When gaseous OsF6⁺ (doublet, cation of: osmium hexafluoride) is calculated with ωB97X-D3(BJ), the ZPVE is 0.418 eV, the min. harmonic vib. freq. is 115 cm⁻¹ and the largest harmonic wavenumber is 832 cm⁻¹.
When the gas-phase adduct of WCl5 with N2H4 preceding protonolysis to W(NH2NH)Cl4 and HCl (in the doublet electronic state) is calculated with ωB97M-V//ωB97X-D3(BJ) (remark: not checked against measurements; strong spin-orbit coupling is left out), the ΔH(298 K) relative to separated reactants is -128.3 kJ mol⁻¹.